HSE06 run on Sr3Te2S (I4/mmm), interstitial strontium (Sr_i) (remark: further charges may be stable) finished: transition level above valence band (+2/+1) = 2.12 eV, transition level below conduction band (+2/+1) = 0.39 eV
PBE0 run on Si2N2O (Cmc2_1), nitrogen vacancy paired with a hydrogen interstitial defect (V_N–H_i) (remark: v_N–H_i(+4) may not be converged; v_N–H_i can rearrange into a lower defect; at or just beyond a band edge in HSE06) finished: transition level above valence band (+4/+2) = 0.03 eV, transition level below conduction band (+4/+2) = 7.33 eV